Task: estimate the RPA@PBEsol//r2SCAN+rVV10 result for AlMe3 adsorbed on bare MgO(100) (coverage 0.71 per nm², intact) (remark: not checked against measurements; counts from the monomer, though the vapour can be largely dimers).
Answer: adsorbate binding energy E_b (more negative = stronger binding) -1.64 eV